Calculated properties

Within DFT (r2SCAN), HfTa3C4 (space group Pm-3m, no. 221) is found to have a r2SCAN work of adhesion to Cu(001) of 1.88 J m⁻² and a Wad/W_coh with Cu(001) (r2SCAN) of 0.54.